Calculated properties

- C15 HfMo2: r2SCAN directionally averaged linear thermal expansion coefficient αL at 100 K 3.3 10⁻⁶/K, directionally averaged linear thermal expansion coefficient αL at 200 K 4.7 10⁻⁶/K, directionally averaged linear thermal expansion coefficient αL at 300 K 5.0 10⁻⁶/K, directionally averaged linear thermal expansion coefficient αL at 400 K 5.2 10⁻⁶/K, directionally averaged linear thermal expansion coefficient αL at 500 K 5.3 10⁻⁶/K, directionally averaged linear thermal expansion coefficient αL at 700 K 5.3 10⁻⁶/K
- Ba3Ta5O15 in P4/mbm: r2SCAN total DOS at the Fermi energy calculated with SOC 0.11 per eV per atom